Simulation summary

Within r2SCAN+rVV10, a shorted capacitor of wurtzite Al0.75Sc0.25N (0001) between B-ended TiB2(0001) electrodes (8 cation planes thick, ordered alloy with zigzag chains of the rarer cation, AlB2-type TiB2 strained to fit the film, abrupt single-domain model, planes counted from the interface that the polarization points away from) (remark: not checked against measurements; the electrode is strained by up to 6.8%) is found to have an average Bader charge of the cations in cation plane 1 of 2.26 e, an average Bader charge of the cations in cation plane 2 of 2.26 e, an average Bader charge of the cations in cation plane 3 of 2.26 e, an average Bader charge of the cations in cation plane 4 of 2.26 e, an average Bader charge of the cations in cation plane 5 of 2.26 e and an average Bader charge of the cations in cation plane 6 of 2.26 e. the SnF2(OH)⁺ + OH + 2e⁻ channel in electron ionization of gas-phase SnF2(OH)2 was studied in B2GP-PLYP-D3(BJ)//ωB97X-D3(BJ) (remark: not checked against measurements), where its thermochemical threshold E_th(0 K) equals 13.06 eV. A substitutional Ru atom (Ru_Ir) in Ir (Fm-3m, no. 225) was studied in DFT (r2SCAN), where its relaxation volume V_rel calculated with a supercell of 216 lattice sites equals -0.8 Å³, its separation between the defect atom and its nearest Ir neighbour equals 2.71 Å and its QTAIM charge of the Ru defect atom equals 0.38 e. Within transition-state theory on r2SCAN+rVV10, the reaction OH* + HCOOH → O2CH* + H2O on amorphous HfO2 with 6.7×10¹⁴ OH/cm² (lateral cell area 1.19 nm², under 10 Pa of gas) (remark: this method missed its lab check on sticking probabilities; an upper limit; no saddle was found; one patch of a glass that a learned potential made) is found to have a log10 of net reaction events per site per second at 150 °C, disregarding competing reactions of 4.6, a log10 of net reaction events per site per second at 250 °C, disregarding competing reactions of 4.5, a log10 of net reaction events per site per second at 350 °C, disregarding competing reactions of 4.5 and a log10 of net reaction events per site per second at 450 °C, disregarding competing reactions of 4.5. the gas-phase addition MoO2Br2 + NH3 → MoO(NH2)(OH)Br2 was studied in transition-state theory with Eckart tunneling on ωB97M-V//ωB97X-D3(BJ) (remark: not checked against measurements; may be far slower at low pressure), where its log10 k_HPL at 100 °C (k in cm³/molecule/s) equals -27.7, its log10 k_HPL at 200 °C (k in cm³/molecule/s) equals -24.8, its log10 k_HPL at 300 °C (k in cm³/molecule/s) equals -22.8 and its log10 k_HPL at 400 °C (k in cm³/molecule/s) equals -21.4. Within r2SCAN+rVV10, polar orthorhombic (Pca21) Hf0.5Zr0.5O2 with La on 12.5% of the cation sites and compensating vacancies on 3.12% of the O sites ((111) film at +2% biaxial strain, one quasi-random Hf14Zr14La4O62 cell) (remark: not checked against measurements; the polar phase is strongly distorted; linear only in small fields) is found to have a mean static relative permittivity at constant strain of 29.4, a κ along the surface normal of the film (static, fixed strain) of 27.7, a static dielectric constant for E ∥ a (long axis), clamped cell of 26.4, a clamped static relative permittivity along b of 29.4 and a static dielectric constant parallel to the polarization axis c at constant strain of 32.4. The ligand transfer F* + SiHCl(CH3)2 → Cl* + SiHF(CH3)2, which hands Cl to a top Zr atom (originally bonded to 5 F and 3 O) on fluorinated (-111)-oriented slab of monoclinic ZrO2 with 18.0 × 10¹⁴ fluorine atoms per cm² (1.33 nm^2 surface supercell) was studied in transition-state theory on rev-vdW-DF2//r2SCAN+rVV10 (remark: r2SCAN+rVV10 missed its lab check on barriers; a lower path may exist; the starting site has a lower form; the surface is metastable, as it has a lower form), where its log10 of the rate of passing over the activation barrier in s⁻¹ per available site, gas reactant at 1 Torr, 150 °C equals -12.3, its log10 of the rate of passing over the activation barrier in s⁻¹ per available site, gas reactant at 1 Torr, 250 °C equals -9.9, its log10 of the rate of passing over the activation barrier in s⁻¹ per available site, gas reactant at 1 Torr, 350 °C equals -8.2, its common logarithm of the elementary-step rate constant in s⁻¹ at 150 °C, referenced to the adsorbed state equals -5.5, its common logarithm of the elementary-step rate constant in s⁻¹ at 250 °C, referenced to the adsorbed state equals -2.1 and its common logarithm of the elementary-step rate constant in s⁻¹ at 350 °C, referenced to the adsorbed state equals 0.2. Within scalar-relativistic r2SCAN, the C–Ir pair (neutral atoms, isolated) (lowest electronic state found, head-on collision, vs. center-of-mass energy) (remark: not checked against measurements) is found to have a minimum internuclear distance at a collision energy of 300 eV of 0.646 Å, a minimum internuclear distance at a collision energy of 1000 eV of 0.445 Å and a minimum internuclear distance at a collision energy of 3000 eV of 0.2967 Å. the aqueous conversion of [InF2(OH)(H2O)3] (octahedral, singlet) to [InF2(OH)(H2O)2] (trigonal bipyramidal, singlet) (balanced by liquid water) was studied in LC-ωPBE-D3(BJ)/SMD//B3LYP-D4 with no outer waters (remark: not checked against measurements), where its Gibbs energy change under standard-state conditions at 25 °C equals 4.4 kJ mol⁻¹. the reaction IrCl3* + Si* → IrCl2* + SiCl* on Si-terminated IrSi(011) (axes b < a < c) was studied in harmonic transition-state theory on RPBE//rev-vdW-DF2 (remark: a bond is so stretched that an adsorbate may be little more than its pieces; the surface itself rearranges; a lower path, on which other bonds change too, may exist; the path may not begin at the reactant's pose), where its log10 of the forward rate constant in s⁻¹ at 200 °C, per site at unit coverages equals 11.7, its log10 of the forward rate constant in s⁻¹ at 300 °C, per site at unit coverages equals 11.9 and its log10 of the forward rate constant in s⁻¹ at 400 °C, per site at unit coverages equals 12.1. a TiN(001)/a-Ta2O5/TiN(001) stack (interface no. 2) was studied in DFT (r2SCAN) (remark: one small model of the interface; the same calculation in HSE06 failed its lab check on electron barriers), where its hole Schottky barrier height at the metal/oxide interface equals 3.10 eV. Within r2SCAN+rVV10, one H2 molecule in OSG network (SiCOH) of composition Si22C22O33H66 with as many CH3 groups as silicon atoms (static, min.-energy site, 1 cell, d(center–nearest atom) = 2.46 Å in pristine glass, min. contact d(H···H) = 2.63 Å) (remark: the glass is a bond-switching model) is found to have a net Bader charge on the molecule of 0.00 e, a molecular bond distance d_mol of 0.746 Å, a largest atomic displacement u_max (glass atoms only) of 1.78 Å and an E_strain (glass) of 0.01 eV. Bis(ethylcyclopentadienyl)ruthenium adsorbed on a full inhibitor layer of ethanethiol (bound by EtSH → C2H5S* + ½ H2; 6.1 per nm²) on pristine Cu(111) (simulation cell cross-section 1.48 nm²) was studied in rev-vdW-DF2//r2SCAN+rVV10 (remark: not checked against measurements), where its energy of molecular adsorption, with negative values meaning bound equals -0.39 eV. The reaction Mo(CO)6 → Mo(CO)5* + CO* at a full inhibitor layer of hexafluoroacetylacetone (enol) (bound by Hhfac → C5HO2F6* + ½ H2; 2.6 per nm²), less one molecule per cell, on pristine Mo(110) (lateral cell area 1.54 nm², under 10 Pa of gas) was studied in transition-state theory on rev-vdW-DF2//r2SCAN+rVV10 (remark: not checked against measurements; from a constrained structure, not a true saddle; the top may be a constrained point on the way into the layer; with estimated vibrations), where its log10 of net reaction events per site per second at 150 °C, disregarding competing reactions equals 1.2, its log10 of net reaction events per site per second at 250 °C, disregarding competing reactions equals 0.6 and its log10 of net reaction events per site per second at 350 °C, disregarding competing reactions equals 0.3. Within DD-PBE0 on HSE06 geometries, N substituting for O adjacent to a vacancy on the Zn sublattice (N_O–V_Zn) in InGaZnO4 (P2/m, no. 10) (Ga and Zn ordered in rows, charge -2, spin 1/2, on the O site with 2 Ga and 2 Zn at a mean 2.03 Å, about Cs symmetry, nucleus: O with 1 Ga at 2.06 Å and 3 In at 2.18 to 2.20 Å, 2.79 Å from the atom with the most spin, mean of 2 alike) is found to have an isotropic hyperfine interaction with the oxygen-17 nucleus of -8.95 MHz, an A_dip(¹⁷O) (A∥ = A_iso + 2A_dip) of -3.99 MHz, a quadrupolar coupling constant χ of oxygen-17 of -0.71 MHz and a Voronoi spin population of the atom of 0.021 electrons. Within r2SCAN on r2SCAN+rVV10 geometries, a surface Ru atom (bonded to 6 Al and 4 Ru, and to Cl and Al of the adsorbate; 0.1 Å above the adsorbate-free surface's top heavy atom) beside intact adsorbed AlMe2Cl on clean RuAl(110) (adsorbed at an areal density of 1.00/nm²) (remark: at best metastable, as a reacted form is lower) is found to have a ground-state Bader charge of Ru of -1.71 e and a Bader atomic charge q(Ru) in the core-hole final state, hole charge counted of -1.51 e.